DFT results

formula & functional & remark & Φ$_{Bn}$ [eV] & Φ$_{Bp}$ [eV] \\
\hline
NbGa$_3$(101)/SiO$_2$(100) (I$\bar{4}$2d) interface & r2SCAN+rVV10 with HSE06 band edges & this method failed a lab check: a barrier's change between two metals on one substrate & 2.93 & 4.89 \\